The (201) surface of Li2PdAl (P42/mmc) was studied in r2SCAN meta-GGA, where its surface energy per unit area equals 1.11 J m⁻².

Within r2SCAN meta-GGA, the tetragonal CaCuN(102) surface (P42/mmc, no. 131) is found to have a surface energy per unit area of 1.40 J m⁻².

the monoclinic Li2Nb4O11(31-3) surface (C2/c, no. 15) was studied in r2SCAN meta-GGA, where its surface energy per unit area equals 0.91 J m⁻².

the monoclinic InTi3S6(001) surface (C2/m, no. 12) was studied in r²SCAN+rVV10, where its surface energy per unit area equals 0.25 J m⁻².

the rhombohedral LuTa3Re3Os(41-50) surface (R-3m, no. 166) was studied in r2SCAN meta-GGA, where its surface energy per unit area equals 3.15 J m⁻².

Within r²SCAN+rVV10, the (100) surface of PtTlSb (F-43m) is found to have a surface energy per unit area of 0.63 J m⁻².

The (1-20) surface of Ca17CuMo6O35F (P1) was studied in r2SCAN meta-GGA (remark: perhaps lowered by a distortion), where its surface energy per unit area equals 0.92 J m⁻².

the monoclinic CuP15(001) surface (P21/c, no. 14) was studied in r2SCAN meta-GGA, where its surface energy per unit area equals 0.13 J m⁻².

Within r2SCAN meta-GGA, the orthorhombic Zn5O4F2(100) surface (Pnnm, no. 58) (different surface termination) is found to have a surface energy per unit area of 0.91 J m⁻².

Within r2SCAN meta-GGA, the monoclinic Sc5ZrN4(001) surface (C2/m, no. 12) is found to have a surface energy per unit area of 1.81 J m⁻².

Within r2SCAN meta-GGA, the tetragonal NiPd5(001) surface (P4/mmm, no. 123) is found to have a surface energy per unit area of 1.72 J m⁻².

the rhombohedral BaPbHf2O6(01-15) surface (R3, no. 146) was studied in r2SCAN meta-GGA, where its surface energy per unit area equals 1.26 J m⁻².

The (10-11) surface of ScNbFeAl3 (R-3m) was studied in r2SCAN meta-GGA, where its surface energy per unit area equals 1.82 J m⁻².

Within r2SCAN meta-GGA, the orthorhombic NbPtAl(130) surface (Cmcm, no. 63) is found to have a surface energy per unit area of 2.09 J m⁻².

Within r2SCAN meta-GGA, the trigonal CaGe4O9(10-10) surface (P321, no. 150) (remark: perhaps lowered by a distortion) is found to have a surface energy per unit area of 1.00 J m⁻².

Within r2SCAN meta-GGA, the rhombohedral Sn2Te3(0001) surface (R-3m, no. 166) is found to have a surface energy per unit area of 0.06 J m⁻².